Calculated properties

Q: What does PBE give for SrPbRu₂O₆ (I4̄2m)?
A: The ΔE_f is -1.39 eV/atom.

Q: What does LDA give for Al3Cu5 (P2/m) (remark: doubtful: it includes the strain energy of another functional's geometry)?
A: The ΔE_f is -0.18 eV/atom.

Q: What does rev-vdW-DF2 give for TaReS₄ (P6̄m2)?
A: The ΔE_f is -0.82 eV/atom.

Q: What does LDA give for Zr₂TiS₆ (C2/m)?
A: The ΔE_f is -1.79 eV/atom.

Task: estimate the vdW-DF-C09 result for 4H-carborundum (P6₃mc).
Answer: ΔE_f -0.26 eV/atom
Experiment gives it a formation enthalpy of -66.6 kJ/mol (4H).

Q: What does PBEsol give for BaSrIn4Bi4 (P-3m1) (remark: doubtful: it includes the strain energy of another functional's geometry)?
A: The ΔE_f is -0.35 eV/atom.

Task: estimate the PBE result for NbSSe (P6̄m2) (ordered, space group P6̄m2, 5% unlike pairs) (remark: doubtful: it includes the strain energy of another functional's geometry).
Answer: ΔE_f -0.97 eV/atom

Task: estimate the r2SCAN+D3(BJ) result for LiAsBr₄ (C2/m).
Answer: ΔE_f -1.05 eV/atom

Task: estimate the PBE result for CuIO₃ (P6₃).
Answer: ΔE_f -0.14 eV/atom

Task: estimate the PBEsol result for TiVO4 (P-421m).
Answer: ΔE_f -2.71 eV/atom

Q: What does r2SCAN give for Co₃Cu (P6̄m2) (remark: doubtful: it includes the strain energy of another functional's geometry)?
A: The ΔE_f is 0.08 eV/atom.

Task: estimate the PET-OMat-S (machine-learned potential) result for Hf₂Zr₂NbN₅ (I4/mmm).
Answer: ΔE_f -1.65 eV/atom

Q: What does LDA give for CaZnGeAs2 (P-6m2) (remark: doubtful: it includes the strain energy of another functional's geometry)?
A: The ΔE_f is -0.39 eV/atom.

Task: estimate the PBEsol result for Mg₅Zn₂O₇ (C2/m) (remark: doubtful: it includes the strain energy of another functional's geometry).
Answer: ΔE_f -2.46 eV/atom

Q: What does PBEsol give for Ba2PbSnO6 (P4/mmm)?
A: The ΔE_f is -2.06 eV/atom.

Task: estimate the LDA result for PbSnO₂ (Cmc2₁) (remark: doubtful: it includes the strain energy of another functional's geometry).
Answer: ΔE_f -1.40 eV/atom